Computed values

formula & space group & system & method & remark & result \\
\hline
BiSb$_3$Se$_3$Te$_3$ & Cm & 2D form, 2 layers & PBE+D3(BJ) & - & electron band mass 0.12 m0 \\
Na$_6$S$_5$O & P3 & Sr incorporated on the Na sublattice (9-fold site), 1 in 18 & DFT-PBEsol & - & ΔE$_{sub}$ -1.90 eV \\
iron nickel sulfide FeNiS$_4$ & P2/m & - & optB88-vdW & doubtful: it includes the strain energy of another functional's geometry & formation energy from the elements -0.57 eV atom⁻¹ \\
Ga2TeSe & P-3m1 & sheet, 3 layers & MS2 & doubtful & EA 4.24 eV \\
Nb2CN & Imm2 & (100) surface, 6.0 Å film & DFT (r2SCAN) & - & γ$_{surf}$ 2.84 J/m² \\
Si$_2$GeC & Cm & (010) surface plane, 3.4 Å film & DFT-PBEsol & - & ⟨d$_{NN}$⟩ 1.938 angstrom; slab thickness d between the centres of the outermost atoms 3.529 angstrom; minimum interatomic distance 1.801 angstrom \\
MnSiN2 & Pna21 & Sb substituting for Si, 1 in 8 & DFT (r2SCAN) & - & lattice parameter a 5.277 angstrom; b lattice parameter 6.523 angstrom; unit-cell parameter c 5.162 angstrom; average of the 4 shortest interatomic distances from the doping site 2.073 angstrom; per-atom volume change ΔV/V$_0$ 3.754 % \\
WMoSSe$_3$ & P3m1 & Sb incorporated on the W sublattice (next to 3 S and 3 Se), 1 in 6 & PBE+D3(BJ) & - & lattice parameter a 3.299 angstrom; unit-cell parameter c 25.04 angstrom; average of the 6 shortest interatomic distances from the doping site 2.673 angstrom; per-atom volume change ΔV/V$_0$ 2.598 % \\
titanium indium oxide TiIn$_3$O$_6$ & R3 & - & MACE-MPA-0 (machine-learned potential) & - & average volume per atom 12.6 Å³ per atom \\
GeSb2Te4 & R3m & sheet, 2 layers & hybrid DFT (HSE06) & doubtful: the step to a band edge, which was taken from another method's bands, may not hold here & computed electronic band gap 0.00 eV \\
hafnium disilicide & Fddd & (100) surface plane, 6.3 Å film & DFT-PBE & - & ⟨d$_{NN}$⟩ 2.569 angstrom; slab thickness d between the centres of the outermost atoms 5.000 angstrom; minimum interatomic distance 2.501 angstrom \\
MoReS$_2$Te$_2$ & Imm2 & (110) surface plane, 5.0 Å film & DFT-PBEsol & - & γ$_{surf}$ 0.63 J/m² \\